crystal; space group; system; method; remark; surface energy γ [J/m2]; experimental value
CoNiCu(100); Imm2; 6.1 Å film; PBEsol; -; 2.49; -
Cd2SeTe(100); Pmn21; 6.7 Å film; PBEsol; -; 0.27; -
AlBN2(11-20); R3m; 8.6 Å film; PBE; -; 1.13; -
SnSiO4(010); Cmmm; 12.9 Å film; PBE+D3; -; 1.38; -
B27 TiSi(010); -; 10.9 Å film; MACE-MPA-0 (machine-learned potential); -; 1.95; -
NiBiP(100); Pca21; 9.0 Å film; PBEsol; -; 0.42; -
La3Sn7(100); Cmmm; 6.8 Å film; LDA; -; 0.99; -
PdAl2(111); Fm-3m; 13.7 Å film; EAM (force field); -; 0.90; -
ScVSi2(100); Pmn21; 7.2 Å film; PBE; -; 1.68; -
Ti2NCl; P-3m1; (10-10) surface, 5.3 Å film; PBEsol; -; 0.48; -
RuIr(10-10); P-3m1; 9.4 Å film; PBE; doubtful: it includes the strain energy of another functional's geometry; 2.77; -
ZrMoN2(11-20); P-6m2; 8.9 Å film; PBE; doubtful: it includes the strain energy of another functional's geometry; 2.00; -
Fe; Fm-3m; (111) surface, 5.9 Å film; PET-OMat-S (machine-learned potential); -; 2.53; Fe (δ, Im-3m): mean surface energy = 1.91 J/m² (at melting point, in argon, zero creep)
rock-salt HfN(001); Fm-3m; 9.1 Å film; PBE; -; 1.54; -
TaMo(100); Cmmm; 8.1 Å film; PBE; -; 3.14; -
InGaAlSb3(11-20); P3m1; 8.9 Å film; PBEsol; -; 0.50; -
NbRu2Al(110); P4/mmm; 8.7 Å film; MS2; doubtful: it includes the strain energy of another functional's geometry; 2.54; -
Sc2AlN3(10-10); P-3m1; 10.7 Å film; PBEsol; -; 3.22; -
TaWMo2; Fm-3m; (110) surface, 4.5 Å film; EAM (force field); -; 2.27; -
Mg3Sc(111); Pm-3m; 7.8 Å film; PBE; -; 0.98; -
MgCdHgTe3(010); Imm2; 4.6 Å film; PET-OMAD-S (machine-learned potential); -; 0.22; -
wurtzite HgTe(11-20); -; 6.9 Å film; PBEsol; -; 0.16; -
Mn2Fe3(001); C2/m; 4.4 Å film; PBEsol; -; 3.15; -
PdAs2(001); C2/c; 8.0 Å film; PBE; doubtful: it includes the strain energy of another functional's geometry; 1.10; -
CuTaS3(001); Pnma; 17.5 Å film; AM05; doubtful: it includes the strain energy of another functional's geometry; 0.14; -
In2AlPAs2(010); Cm; 6.3 Å film; MACE-MPA-0 (machine-learned potential); -; 0.56; -
Mo2CoS4; C2/m; (100) surface, 5.5 Å film; PBEsol; -; 2.75; -
wurtzite GaN; P63mc; (10-10) surface, 5.5 Å film; Tersoff (force field); -; 1.88; -
Pb3CdTe4; R-3m; (11-20) surface, 9.0 Å film; PBE; doubtful: it includes the strain energy of another functional's geometry; 0.14; -
FeCoO2(110); P4/mmm; 6.3 Å film; PBEsol; not the ground state; 0.78; -
NaCrSSe; R3m; (11-20) surface, 3.7 Å film; PBE; -; 0.43; -
CdHgSTe; R3m; (11-20) surface, 6.6 Å film; PET-OMat-S (machine-learned potential); -; 0.15; -